| Compound | System | Theory | Remark | Result |
|---|---|---|---|---|
| Ir(111) (clean surface) | ordered monolayer of the phosphonic acid C6H7O3P (R-PO(OH)2 → RPO3H* + ½ H2, R = phenyl), areal density 5.24 nm⁻², 2-molecule supercell | rev-vdW-DF2 | - | average number of bonds formed with the substrate 2.5 per molecule; average O(molecule)–Ir(surface) bond distance 2.24 Å |
| clean β-Ga2O3 (010) surface | ordered monolayer of C6H6O (R-OH → RO* + H*, R = phenyl, H* on a surface anion), areal density 1.46 nm⁻², 1-molecule supercell | rev-vdW-DF2 | includes a rearrangement of the surface | average number of bonds formed with the substrate 1 per molecule; adsorbate oxygen to surface gallium bond length 1.84 Å |
| uncoated ZrN(100) substrate | ordered monolayer of the phosphonic acid C6H7O3P (R-PO(OH)2 → RPO3H* + ½ H2, R = phenyl), areal density 4.77 nm⁻², 2-molecule supercell | rev-vdW-DF2 | - | average number of bonds formed with the substrate 2 per molecule; average O(molecule)–Zr(surface) bond distance 2.19 Å |
| Ni(111) (clean surface) | ordered monolayer of the thiol C12H10S (R-SH → RS* + ½ H2, R = biphenyl-4-yl), areal density 4.81 nm⁻², 2-molecule supercell | rev-vdW-DF2 | - | average number of bonds formed with the substrate 3 per molecule; average S(molecule)–Ni(surface) bond distance 2.17 Å |